DFT results

GeTi2O6 in C2
functional: PET-MAD-S 1.6 (machine-learned potential)
mean atomic volume: 16.7 Å^3/atom